monoclinic PdAgF₄ (P2₁/c, monoclinic) by PBEsol+DMFT → largest long-lived d-shell local moment in the paramagnetic state 1.604 μ_B, maximum instantaneous local moment of a d shell 1.728 μ_B
NbWCrN3 (Cm), neutral W vacancy, 24-atom cell by PBEsol+DMFT → largest long-lived d-shell local moment in the paramagnetic state 2.208 μ_B, maximum instantaneous local moment of a d shell 2.728 μ_B
hexagonal Ni₂Ge (P6₃/mmc, hexagonal) by PBEsol+DMFT → largest long-lived d-shell local moment in the paramagnetic state 0.090 μ_B, maximum instantaneous local moment of a d shell 0.995 μ_B
cubic YMnCo₄ (F4̄3m), neutral antisite Y on the Mn sublattice, 24-atom supercell by PBEsol+DMFT → largest long-lived d-shell local moment in the paramagnetic state 3.793 μ_B, maximum instantaneous local moment of a d shell 3.901 μ_B
zinc-blende CdTe (F-43m), Nb substituting for Cd, 25% Nb by PBEsol+DMFT → largest long-lived d-shell local moment in the paramagnetic state 2.470 μ_B, maximum instantaneous local moment of a d shell 2.793 μ_B
rhombohedral Fe₄Co₃Ni₉ (R-3m, rhombohedral) by PBEsol+DMFT → largest long-lived d-shell local moment in the paramagnetic state 2.536 μ_B, maximum instantaneous local moment of a d shell 2.763 μ_B
FePt3 (I4/mmm) by PBEsol+DMFT → largest long-lived d-shell local moment in the paramagnetic state 2.822 μ_B, maximum instantaneous local moment of a d shell 2.986 μ_B
tetragonal BaPd₂Au₄ (I4/mmm, tetragonal) by PBEsol+DMFT → largest long-lived d-shell local moment in the paramagnetic state 0.019 μ_B, maximum instantaneous local moment of a d shell 0.605 μ_B
BaNi2P4 (I4/mmm) by PBEsol+DMFT → largest long-lived d-shell local moment in the paramagnetic state 0.057 μ_B, maximum instantaneous local moment of a d shell 0.975 μ_B, quasiparticle mass enhancement 1/Z 1.150
cubic Rb₂CdNiF₆ (Fm-3m, cubic), neutral vacancy on the nickel sublattice (VNi), calculated in a cell of 40 atoms by PBEsol+DMFT (remark: not the ground state) → largest long-lived d-shell local moment in the paramagnetic state 1.744 μ_B, maximum instantaneous local moment of a d shell 1.832 μ_B
tetragonal Co₅NiS₈ (I-4m2, tetragonal), neutral nickel antisite on the sulfur site (NiS) (next to 3 Co and 1 Ni), calculated in a cell of 28 atoms by PBEsol+DMFT → largest long-lived d-shell local moment in the paramagnetic state 0.773 μ_B, maximum instantaneous local moment of a d shell 1.613 μ_B
V2CoNiSi2 (R-3m), neutral V-on-Ni antisite, 24-atom cell by PBEsol+DMFT → largest long-lived d-shell local moment in the paramagnetic state 0.817 μ_B, maximum instantaneous local moment of a d shell 2.092 μ_B
ScFe4Si2 (P42/mnm), (001) surface, 5.6 Å film by PBEsol+DMFT → largest long-lived d-shell local moment in the paramagnetic state 1.567 μ_B, maximum instantaneous local moment of a d shell 2.239 μ_B, quasiparticle mass enhancement 1/Z 2.987
cubic Ca₂Rh₆B (Fm-3m, cubic), (111) slab, 4.7 Å thick film by PBEsol+DMFT → largest long-lived d-shell local moment in the paramagnetic state 0.164 μ_B, maximum instantaneous local moment of a d shell 1.208 μ_B, quasiparticle mass enhancement 1/Z 1.222
Mn2Cr3GaS8 (R-3m), Cu substituting for Mn, 1 in 4 by PBEsol+DMFT → largest long-lived d-shell local moment in the paramagnetic state 4.675 μ_B, maximum instantaneous local moment of a d shell 4.713 μ_B
tetragonal SrTiIr (P4/nmm, tetragonal), (100) slab, 4.3 Å thick film by PBEsol+DMFT → largest long-lived d-shell local moment in the paramagnetic state 0.192 μ_B, maximum instantaneous local moment of a d shell 1.588 μ_B, quasiparticle mass enhancement 1/Z 1.133
hexagonal Nb₂MoVS₈ (P-6m2, hexagonal) by PBEsol+DMFT → largest long-lived d-shell local moment in the paramagnetic state 0.545 μ_B, maximum instantaneous local moment of a d shell 1.828 μ_B
rhombohedral NiAl₆ (R-3, rhombohedral), (10-10) slab, 10.5 Å thick film by PBEsol+DMFT → largest long-lived d-shell local moment in the paramagnetic state 0.035 μ_B, maximum instantaneous local moment of a d shell 0.994 μ_B, quasiparticle mass enhancement 1/Z 1.036
FePt5 (P-62m), (10-10) surface, 8.2 Å film by PBEsol+DMFT → largest long-lived d-shell local moment in the paramagnetic state 2.949 μ_B, maximum instantaneous local moment of a d shell 3.083 μ_B
ScTi2N2 (Immm) by PBEsol+DMFT → largest long-lived d-shell local moment in the paramagnetic state 0.116 μ_B, maximum instantaneous local moment of a d shell 1.488 μ_B, quasiparticle mass enhancement 1/Z 1.146
TiTaV2O6 (R3), neutral Ta-on-V antisite (site 1 of 2), 40-atom cell by PBEsol+DMFT → largest long-lived d-shell local moment in the paramagnetic state 2.534 μ_B, maximum instantaneous local moment of a d shell 2.735 μ_B
cubic MgPt₆Pd (Fm-3m, cubic), substitutional lithium impurity at the magnesium site (LiMg), 1 out of 4 by PBEsol+DMFT → largest long-lived d-shell local moment in the paramagnetic state 0.053 μ_B, maximum instantaneous local moment of a d shell 0.788 μ_B
tetragonal Mn₃Co₄Pt (P-4m2, tetragonal) by PBEsol+DMFT → largest long-lived d-shell local moment in the paramagnetic state 2.865 μ_B, maximum instantaneous local moment of a d shell 3.225 μ_B
MgCdZn₄O₆, slab model of the (100) surface, film thickness ca. 13 Å, Miller indices {001} in the underlying tetragonal lattice, Cu substitution at the outermost Zn positions by PBEsol+DMFT → largest long-lived d-shell local moment in the paramagnetic state 0.557 μ_B, maximum instantaneous local moment of a d shell 0.929 μ_B, quasiparticle mass enhancement 1/Z 1.584
MoZnInF6 (P312), neutral Zn interstitial, 27-atom cell by PBEsol+DMFT → largest long-lived d-shell local moment in the paramagnetic state 2.874 μ_B, maximum instantaneous local moment of a d shell 2.968 μ_B
orthorhombic Ru₃Rh₅ (Pmm2, orthorhombic) by PBEsol+DMFT → largest long-lived d-shell local moment in the paramagnetic state 0.144 μ_B, maximum instantaneous local moment of a d shell 1.617 μ_B, quasiparticle mass enhancement 1/Z 1.219
CrFe2Rh (I4/mmm), (100) surface, 3.6 Å film by PBEsol+DMFT → largest long-lived d-shell local moment in the paramagnetic state 3.432 μ_B, maximum instantaneous local moment of a d shell 3.724 μ_B
tetragonal SrRu₂Ge₂ (I4/mmm, tetragonal), (101) slab, 7.9 Å thick film by PBEsol+DMFT → largest long-lived d-shell local moment in the paramagnetic state 0.242 μ_B, maximum instantaneous local moment of a d shell 1.455 μ_B, quasiparticle mass enhancement 1/Z 1.230
cubic Fe₃Ni (Fm-3m, cubic) by PBEsol+DMFT → largest long-lived d-shell local moment in the paramagnetic state 2.043 μ_B, maximum instantaneous local moment of a d shell 2.478 μ_B
tetragonal Fe₇PtNi₆ (P4/mmm, tetragonal) by PBEsol+DMFT → largest long-lived d-shell local moment in the paramagnetic state 2.247 μ_B, maximum instantaneous local moment of a d shell 2.605 μ_B
orthorhombic Ni₅Ge (Cmmm, orthorhombic) by PBEsol+DMFT → largest long-lived d-shell local moment in the paramagnetic state 0.180 μ_B, maximum instantaneous local moment of a d shell 1.021 μ_B, quasiparticle mass enhancement 1/Z 1.755
orthorhombic SrMg₂Rh (Cmcm, orthorhombic), (001) slab, 4.0 Å thick film by PBEsol+DMFT → largest long-lived d-shell local moment in the paramagnetic state 0.024 μ_B, maximum instantaneous local moment of a d shell 0.829 μ_B, quasiparticle mass enhancement 1/Z 1.018